Simulation summary

Crystal & Symmetry & System & Method & Remark & Result \\
\hline
Zr4CN3 & P-3m1 & - & GGA-PBEsol & - & cell volume per atom 12 Å^3/atom \\
BaFe$_{2}$Si$_{2}$ & #139 & (1 0 1) surface plane, 7.6 Å film & HSE & doubtful: it includes the strain energy of another functional's geometry & specific surface energy -0.5 J m-2 \\